Computed values

Compound  Case  Functional  Remark  Core-level Si 2p binding-energy shift (relative to the mean line inside the Si0.5Ge0.5) [eV]
SiO2/Si0.5Ge0.5(001) stack (unstrained substrate)  Si atom (bonded to 3 Si at 2.39 to 2.43 Å and 1 Ge at 2.42 Å; 2.3 Å into the Si0.5Ge0.5 from the interface) in a stack  HSE06 ΔSCF  atoms' shifts narrowly missed their lab check; one small model of the interface; the alloy is an ordered stand-in; the frozen core made Si's shifts 12% too large in test molecules  -0.06